| formula | space group | case | theory | bulk modulus K [GPa] |
|---|---|---|---|---|
| Cs2AuInH6 | Cm | - | PET-OMat-S (machine-learned potential) | 7 |
| RuPd5 | P-62m | - | SevenNet-l3i5 (machine-learned potential) | 197 |
| ordered Cd0.4Hg0.6S0.2Te0.8 | Cm | - | N12 | 40 |
| Ta2WRu | F-43m | - | DFT (r2SCAN) | 263 |
| BaCaZn | P4/mmm | - | PET-MAD-S 1.6 (machine-learned potential) | 19 |
| Ir5RhCo4 | Amm2 | - | PET-OMat-S (machine-learned potential) | 236 |
| MoCrN | P4/nmm | - | DFT (PBEsol) | 324 |
| CaCdC2N4 | R-3m | superlattice with 1/1 periodicity | DFT (PBEsol) | 85 |
| HfPbS3Te | P3m1 | - | rVV10 | 32 |
| Na2YSbTe4 | P2/m | - | PET-OMat-S (machine-learned potential) | 28 |
| Ru3Zn | P4/mmm | - | MACE-MPA-0 (machine-learned potential) | 233 |
| Sc2CoAl8 | P4/mmm | - | DFT (PBEsol) | 100 |
| Ni2CuAl4 | I4/mmm | - | hybrid DFT (HSE06) | 135 |
| VB3 | C2/m | - | DFT (PBEsol) | 279 |
| ordered Ga0.5In0.5As0.5P0.25Sb0.25 | P2 | - | SevenNet-l3i5 (machine-learned potential) | 51 |
| Zn2SiGePAs3 | P1 | - | MACE-MPA-0+D3(BJ) (machine-learned potential) | 81 |
| Cd5ZnTe2S2Se2 | Cm | - | DFT (PBEsol) | 51 |
| Hf3InN4 | Pm-3m | - | PET-OMAD-S (machine-learned potential) | 229 |
| WRu2Cu | P4/mmm | - | DFT (PBEsol) | 266 |
| B4P2AsSb | P-4m2 | - | GFN1-xTB (tight binding) | 148 |
| loellingite iron diarsenide | - | 8 GPa | PET-OMAD-S (machine-learned potential) | 180 |
| Ga4SnSb2S | I-42m | - | PET-OMAD-S (machine-learned potential) | 48 |
| ZnInAlTe4 | I-4 | - | optB88-vdW | 30 |
| NaGaSiO4 | I-4 | - | DFT-LDA | 51 |
| SrAgSn | P63/mmc | - | hybrid DFT (HSE06) | 40 |
| La2RhNiB2N2 | P-4m2 | - | hybrid DFT (HSE06) | 169 |
| Fe3Al2Sn | P-3m1 | - | DFT (PBEsol) | 188 |
| WGeO4 | I41md | - | DFT (PBEsol) | 100 |
| SrCuSn2Si | I4mm | - | DFT (PBEsol) | 66 |
| ordered Ga0.625Al0.375Te0.125Se0.875 | P3m1 | - | rVV10 | 31 |
| ordered Mg0.25Cd0.25Hg0.25Zn0.25Se | Pm | - | DFT (PBEsol) | 53 |
| TiMo2 | Fd-3m | - | hybrid DFT (HSE06) | 219 |